Calculated properties

* Ca3FeCu2O6 (space group C2/m): PBEsol lattice constant a 8.292 Å, lattice constant b 5.415 Å, lattice constant c 6.282 Å, density 4.780 g/cm³, mean distance to the nearest neighbour 2.020 Å, β of the conventional cell 100.5 °
* HgZn3Te2S2 (space group Cm): r2SCAN (remark: doubtful) hole mass (harmonic mean over directions) 0.475 m_e
* SrCo2In2 (space group I4/mmm), cell parameters taken from SrIr2In2: HSE06 calculated band gap 0.0 eV
* NbHf5C6 (space group P-3m1): SG4 density of states within about 0.4 eV of the Fermi level 0.209 states/eV per atom
* Sr2AgAuO4 (space group C2/m), -0.5% equibiaxial strain in (100): PBEsol+D3(BJ) volume 15 Å³/atom
* FeCoSi2 (space group P4/mmm): r2SCAN lattice constant a 3.888 Å, lattice constant c 2.732 Å, density 6.876 g/cm³, mean distance to the nearest neighbour 2.376 Å
* GaAlBN3 (space group Imm2): PET-MAD-S 1.6 (machine-learned potential) elastic Debye temperature 927.3 K
* SrZrSO6 (space group P312): LDA volume 13 Å³/atom
* Sr2SI2 (space group P-3m1): r2SCAN+D4 hole mass (harmonic mean over directions) 0.772 m_e
* K3Cu3P2 (space group R-3m), at 2 GPa: revTPSS calculated smallest direct gap 1.304 eV
* AgZn2GaTe4 (space group I-42m): MACE-MPA-0 (machine-learned potential) (remark: without LO-TO splitting) top optical phonon 191 cm-1
* BaZnOTe (space group P63mc): PBEsol energy of formation -1.7 eV/atom
* LaAuGa3 (space group I4mm): r2SCAN density 8.814 g/cm³, mean distance to the nearest neighbour 2.685 Å, lattice constant a 4.384 Å, lattice constant c 10.69 Å, mean distance from the Au site to its 5 nearest neighbours 2.555 Å
* NaO3 (space group Imm2): r2SCAN energy of formation -0.6 eV/atom
* Sr3InO (space group Pm-3m), -2% equibiaxial strain in (001): BEEF-vdW volume 29 Å³/atom
* SrCa2Sb2 (space group P-3m1): PBEsol hole mass (harmonic mean over directions) 0.410 m_e, shear modulus (Hill average) 17.14 GPa, Young's modulus (Hill average) 43.74 GPa, elastic constant C11 59.87 GPa, elastic constant C12 27.14 GPa
* ordered Mo0.5W0.5C (space group P-1): optB86b-vdW (remark: doubtful: it includes the strain energy of another functional's geometry) energy of formation 0.3 eV/atom
* Ca3BN3 (space group P4/mmm): r2SCAN calculated smallest direct gap 0.897 eV
* Al8Ga (space group I4/mmm): r2SCAN energy of formation 0.0 eV/atom
* Nb4C2SiSn (space group P-6m2): r2SCAN density 7.557 g/cm³, mean distance to the nearest neighbour 2.358 Å, lattice constant a 3.246 Å, lattice constant c 13.06 Å, mean distance from the Nb site to its 3 nearest neighbours 2.210 Å
* Rb2AuCl (space group R-3m): PBEsol bulk modulus 14 GPa
* Ta8Co3C (space group P422): MACE-MPA-0 (machine-learned potential) volume 15 Å³/atom
* PtZnGe4N4 (space group P42/mcm): HSE06 calculated smallest direct gap 2.580 eV
* β-NaN3: BLYP+D3(BJ) calculated smallest direct gap 4.091 eV